{"formula": "monoclinic ditungsten pentoxide", "sg": "C2/c, No. 15", "case": "-1% (001) biaxial strain", "xc": "PET-MAD-S 1.6 (machine-learned potential)", "cell volume per atom [Å³ per atom]": 11.6}
{"formula": "Rb2CdPb", "sg": "Cmcm", "xc": "SevenNet-l3i5 (machine-learned potential)", "cell volume per atom [Å³ per atom]": 44.4}